According to HSE06, CsK(ClO₄)₂ [No. 166] has a calculated minimum direct energy gap of 7.89 eV.
According to DD-RSH-CAM, HgTeI [No. 12] has a calculated band gap energy Eg from DD-RSH-CAM of 1.57 eV.
According to r²SCAN+D4, 1T-NbTe₂ [No. 164] has a B0 of 30 GPa.
According to r2SCAN, the (010) facet of Rb₂B₂Se₇ [No. 15] has a surface energy per unit area of 0.17 J/m2.
According to r2SCAN, the (01-12) surface of Ca7Zr8Sn(BO3)16 [R-3] has a surface energy per unit area of 0.76 J/m2.
At the r2SCAN level, the (111) facet of CuBe₂ [No. 227] shows a surface energy per unit area of 2.47 J/m2.
At the the study of adsorption in HSE06 (starting from r²SCAN's structures) level, the (117) surface of one-dimensional long-period superstructure PdCu3 [P4/mmm] shows a hybrid-DFT (HSE06) adsorption energy for *H of -0.44 eV, a ΔE_ads(CO) at the HSE06 level of -1.219 eV and a HSE06 adsorption energy difference E_ads(H) − E_ads(CO) of 0.78 eV.
According to r2SCAN, Ti3Cu4Ga4 [Immm] has a volume of 14.5 Å³ per atom.
At the LDA level, Ta₄N₅ [No. 87] shows a G-modulus of 194 GPa and an E of 487 GPa.
At the r²SCAN+rVV10 level, Gd₅N [No. 12] shows a ⟨γ⟩_Wulff of 1.059 J/m2, a Wulff area fraction of the main facet family of 26 %, a flatness of the equilibrium crystal shape of 1.06, an elongation of the crystal's equilibrium form of 1.09, an equilibrium morphology sphericity of 0.93 and a formation energy of a 5-nanometer particle of -0.328 eV atom⁻¹.
At the r²SCAN, from the Fermi surface level, HfZnAl [Cmmm] shows a ⟨ωp⟩ of 4.11 eV.
At the r²SCAN+rVV10 level, the (201̄) facet of Rb₃GeTe₃ [No. 15] shows a surface energy per unit area of 0.34 J/m2.
According to r²SCAN+rVV10, Cu₈Ge₃ [No. 12] has a total magnetic moment per atom of 0.00 Bohr magnetons per atom.
According to HSE06, GdMn₃V₄O₁₂ [No. 204] has a calculated band gap Eg of 1.54 eV.
At the band alignment (HSE06, as a correction to r²SCAN+rVV10) level, the (110) facet of Mg₂ZnSeS₂ [No. 36] shows a CBM energy above the H⁺/H₂ level at pH 7 (HSE06) of 0.88 eV, a HSE06 driving force for water oxidation at pH 7 of 1.76 eV and a limiting overpotential available for splitting neutral water on the most stable crystal face at the HSE06 level of 0.88 eV.
At the r2SCAN level, V₁₂RhGe₃ [No. 202] (remark: the magnetic order is undecided) shows a total magnetic moment per atom of 0.00 Bohr magnetons per atom.